First-principles data

r2SCANh run on SrInGaO4 (space group Imma) finished: mean atomic volume = 13.6 Å³ per atom
r²SCAN run on RhNiGe4 (space group C2/m) finished: mean atomic volume = 16.1 Å³ per atom
r²SCAN run on Sc3BC3 (space group P4/mmm) finished: mean atomic volume = 12.3 Å³ per atom
GGA-PBEsol run on Al3InO6 (space group C2/m) finished: mean atomic volume = 9.9 Å³ per atom